DFT results

| Formula | Case | Functional | Closest Ni(ads)–Al(surf) contact [Å] | Shortest adsorbate-surface Ni-Ni bond length [Å] | Closest Cl(ads)–Al(surf) contact [Å] | Closest H(ads)–Ni(surf) contact [Å] | Longest nickel-nitrogen bond length in the adsorbate [Å] | Longest carbon-nitrogen bond length in the adsorbate [Å] |
|---|---|---|---|---|---|---|---|---|
| NiH(tmeda)Cl adsorbed on Al/Ni-terminated NiAl(110) | tmeda: tetramethylethylenediamine | rev-vdW-DF2 | 2.43 | 2.51 | 2.35 | 1.62 | 2.26 | 1.48 |